Calculated properties

Formula  Space group  Case  Theory  Result
germanium (Ge)  -  sulfur–boron complex (S_Ge–B_Ge), S = 1/2 center of roughly Cs symmetry in charge state 0, lattice constants from experiment  r2SCAN on HSE06 geometries  net spin on all the B atoms 0.01 electrons; net spin on all the Ge atoms 0.87 electrons; net spin on all the S atoms 0.12 electrons
h-BN  P63/mmc  N on B's site next to a vacancy of B, at the measured lattice, charge 0, spin 1/2, about Cs symmetry  PBEsol on HSE06 geometries  net spin on all the B atoms 0.04 electrons; net spin on all the N atoms 0.96 electrons